| formula | system | theory | remark | result |
|---|---|---|---|---|
| short-circuited Mo(110)/Hf0.5Zr0.5O2(001)/Mo(110) capacitor with a polar Pca2_1 film | 8 cation planes thick, ordered alloy, bcc Mo strained to fit the film, abrupt single-domain model, polarization counted from cubic fluorite, with 1 O removed for each outermost cation at its top interface, polarized toward the top interface, at the interface that the polarization points toward | r2SCAN+rVV10 | not checked against measurements; the film reconstructed here | distance from the film's outermost cations to the electrode's first plane 2.40 Å; buckling of the electrode's first plane 0.29 Å; Bader charge of the nearer half of the electrode -4.81 e/nm² |
| Ga-P bond breaking by HF(aq) in GaP modeled as a Ga(OH)2(H2O)-PH2 cluster | with 3 extra explicit water molecules and 1 M etchant, route where the new group first attaches to the metal | ωB97M-V/SMD//B3LYP-D4 | this method missed its lab check; the change with temperature is unreliable; the metal has fewer neighbors than in many solids, so may react far more easily than its film; the metal may hold too few waters; ωB97M-V's barriers on metals are below measured ones | Gibbs energy barrier at 80 °C (largest rise from the reactants or any minimum reached first) 77.2 kJ/mol; log10 of the Eyring rate per bond in s⁻¹ (80 °C, 1 mol/L of etchant) 1.4 |
| gas-phase reaction Sc(OtBu)3 + NH3 → Sc(NH2)(OtBu)2 + tBuOH | - | transition-state theory on ωB97M(2)//PBE0-D3(BJ) | not checked against measurements; the saddle lies below the separated products; the reactants first form a complex; the barrier from the reactants' complex may be much higher | log10 of the rate per molecule in s⁻¹ under 100 Pa of the co-reactant (200 °C) -0.8; log10 of the rate per molecule in s⁻¹ under 100 Pa of the co-reactant (300 °C) 0.8; log10 of the rate per molecule in s⁻¹ under 100 Pa of the co-reactant (400 °C) 1.9 |
| Ir(CH2CHCH)(CO)3(ads) → Ir(CO)3(ads) + CH2CHCH(ads) on Ir(211) | - | optB88-vdW//rev-vdW-DF2 | the same calculation in rev-vdW-DF2 missed its lab check; the barrier may be far too high, as the path may not begin at the reactant's lowest pose; only an estimate, as no saddle converged | activation barrier from the adsorbed reactant 0.67 eV |
| In + Hf system (two neutral atoms in free space) | lowest-lying state found, classical elastic scattering, repulsive part of the interaction, vs. relative kinetic energy | scalar-relativistic PBE0 | not checked against measurements | momentum-transfer cross section (at 100 eV) 5.44 Å²; momentum-transfer cross section (at 300 eV) 3.47 Å²; momentum-transfer cross section (at 1000 eV) 2.00 Å²; momentum-transfer cross section (at 3000 eV) 1.13 Å² |
| bare Mo(110) slab | reaction C3H7Si* → C3H7* + Si* at a full inhibitor layer of trichloro(propyl)silane (bound by Si(nPr)Cl3 → SiC3H7* + 3 Cl*; 2.0 per nm²), A = 1.54 nm² per cell | transition-state theory on rev-vdW-DF2//r2SCAN+rVV10 | r2SCAN+rVV10 missed its lab check on layers' densities and losses; other bonds change too | Arrhenius activation energy of the forward reaction (250 °C) 1.75 eV; log10 of the rate constant of the forward reaction in s⁻¹ (250 °C) -3.6; log10 of the forward rate per site in s⁻¹, ignoring the reverse reaction (250 °C) -3.6 |
| reactant complex of the gas-phase oxidative addition Ru(PhEt) + HCl → RuH(PhEt)Cl | triplet; PhEt: ethylbenzene | ωB97X-D3(BJ) (ωB97X-V for some structures) | - | entropy at 298 K and 1 bar relative to the separated reactants -117.6 J/(mol K) |
| CH2NHCHC(ads) → CHNHCHC(ads) + H(ads) on the Ni(111) surface | - | rev-vdW-DF2 | this method missed its lab check | activation barrier from the adsorbed reactant 0.44 eV |
| non-crystalline InGaZnO4 formed by cooling at 3 kelvin per picosecond | O atom (of a hydroxyl; neighbours Zn at 2.13 Å (which has 5 O), In at 2.21 Å (5 O), In at 2.49 Å (6 O); H at 0.970 Å; 0.97 Å from the defect) at interstitial H (charge +1; as a hydroxyl; nearest metals Zn at 2.4 Å, Zn at 2.5 Å, In at 2.6 Å, In at 2.8 Å and Ga at 3.3 Å) | r2SCAN with half a core hole | such values missed their lab check; a learned potential made the glass | shift of the onset of the O K-edge absorption (relative to the same atom without the defect) 2.15 eV; shift of the centroid of the O K-edge absorption (relative to the same atom without the defect) 1.27 eV |
| [Hf(C2H6O7P2)(H2O)6]2+ cation in aqueous media | square antiprismatic, singlet, ligand bound by 2 phosphoryl O, protonated at alcohol O and phosphoryl O ×2; ligand, in any protonation state: 1-hydroxyethane-1,1-diphosphonate | ωB97M-V/SMD//B3LYP-D4 with no outer waters | - | HOMO energy -10.347 eV; LUMO energy (may be a diffuse state) 0.341 eV; continuum solvation energy -1052.8 kJ/mol; dipole moment (about the center of mass) 28.14 D |
| acid dissociation C7H6NO4⁺ ⇌ C7H5NO4 + H⁺ in water | ligand, in any protonation state: dipicolinate | ωB97M-V/SMD//B3LYP-D4 with no outer waters and a literature proton hydration energy | this method missed its lab check; the method's mean absolute error on like measurements is 3.0 log units | pKa at 25 °C -5.4; standard Gibbs energy of reaction at 25 °C -30.7 kJ/mol |
| W(110) with 5.3 Cl per nm² on its terrace | etch step *WCl4 + *Cl → WCl5(g) (the W is an adatom, and takes Cl from the terrace), 1.13 nm² cell | RPBE//r2SCAN+rVV10 | not checked against measurements | reaction energy (to the adsorbed products, before desorption) 0.26 eV |
| clean Si(001)-2×1 | band of the antisymmetric Si-H stretch of SiH2 bonded to Ge and Si (one mode per cell) at the reacting site after the step Si2H6(g) → Si2H5* + H* (at neighbouring atoms of two dimers in one row (bare Si and bare Ge)), 2.4 nm² cell | r2SCAN+rVV10 | the product may have lower forms | harmonic wavenumber 2210 cm-1; anharmonic wavenumber (Morse estimate) 2132 cm-1; harmonic wavenumber with D in place of H 1597 cm-1 |
| an adlayer of atomic O on Si-terminated TaSi2(10-12) | 1.53 nm² cell | rev-vdW-DF2 | the surface itself rearranges | work function (13.8 per nm²) 5.79 eV; mean Bader charge per adsorbate (13.8 per nm²) -1.53 e; work function (15.7 per nm²) 5.71 eV; mean Bader charge per adsorbate (15.7 per nm²) -1.53 e |
| the aqueous cleavage of the B-N bond of B(OH)2-NHBH2 (a cluster model of boron nitride) by H3PO4 | 3 further explicit waters, etchant at 1 mol/L, associative path | ωB97M-V/C-PCM//B3LYP-D4 | this method missed its lab check; the change with temperature is unreliable | log10 of the Eyring rate per bond in s⁻¹ (80 °C, 1 mol/L of etchant) -3.5; log10 of the Eyring rate per bond in s⁻¹ (160 °C, 1 mol/L of etchant) -2.4 |
| Ga2O3 in the amorphous phase | Ga atom (bonded to 4 O; 3.36 Å from the defect) at an O vacancy holding one H (charge +1; as H on metal; the missing O was bonded to 4 Ga; nearest metals Ga at 1.8 Å, Ga at 2.1 Å, Ga at 2.2 Å, Ga at 2.3 Å and Ga at 3.4 Å) | DFT (r2SCAN) | not checked against measurements; a learned potential made the glass; without the cell's charged background, about 0.2 eV higher per unit of positive charge; with the core hole its sign may differ | initial-state Ga 1s binding-energy shift (relative to its element's mean in the defect-free film) 0.26 eV; initial-state Ga 1s binding-energy shift (relative to the same atom without the defect) 0.19 eV |